Simulation summary

Q: What does r2SCAN+rVV10 give for NF3 adsorbed on the β-Si3N4(0001) surface bearing 6.0 F and 6.0 NH groups per nm² (undissociated, 0.67 molecules/nm²)?
A: The shortest nonbonded distance from adsorbate F to surface H is 2.44 Å and the largest change in F-N bond length on adsorption is -0.002 Å.

Q: What does r2SCAN+rVV10 give for adsorbed SF6 on the NH-terminated TiN(111) surface, with NH groups occupying all of the next N positions (undissociated, 1.08 molecules/nm²) (remark: an idealized termination; at best metastable, as a reacted form is lower in r2SCAN+rVV10)?
A: The shortest nonbonded distance from adsorbate F to surface H is 2.46 Å and the largest change in S-F bond length on adsorption is 0.044 Å.

Q: What does r2SCAN+rVV10 give for CF3 adsorbed on α-cristobalite SiO2(101) with 2.4 –OSi(CH3)3 and 2.4 –OH per nm² (undissociated, 0.61 molecules/nm²) (remark: one of several forms of this termination; at best metastable, as a reacted form is lower in r2SCAN+rVV10)?
A: The shortest nonbonded distance from adsorbate F to surface H is 2.24 Å and the largest change in C-F bond length on adsorption is 0.005 Å.